{"compound": "gas-phase reaction ZrF3(OH) → ZrF2(OH) + F", "method": "PBE0-D3(BJ)", "remark": "not checked against measurements", "bond dissociation enthalpy at 298 K [kJ/mol]": 637.0, "reaction entropy at 298 K and 1 bar [J/(mol K)]": 143}